Compound, Case, Functional, Remark, TS4 Gibbs energy ΔG referenced to the separate reactants at 25 °C (transfer of hydrogen) [kJ mol⁻¹]
H2F3⁻-mediated Si–N bond scission in the SiCN model cluster Si(CH3)(NH2)2-NHSiH3 in water, "3 extra explicit H2O, [etchant] = 1 M, associative pathway", PBE0-D3(BJ)/SMD//B3LYP-D4, "this method missed its lab check; in ωB97M-V/SMD it lies below a neighboring minimum, so is no barrier from that side", -23.9